Computed values

zinc-blende InP (space group F-43m), Si on In's site next to a vacancy of In, charge -2; DFT (r2SCAN) (remark: such values missed their lab check, which had only other elements; one k-point can split like atoms by about 0.3 eV); initial-state P 2p BE shift vs. pristine bulk (one atom, 4.2 Å from defect center) 0.05 eV; In 3d ΔBE (initial state, defective minus perfect crystal, 4-atom average at 5.4 Å from the defect center) -0.65 eV; initial-state In 3d BE shift vs. pristine bulk (one atom, 6.1 Å from defect center) -0.63 eV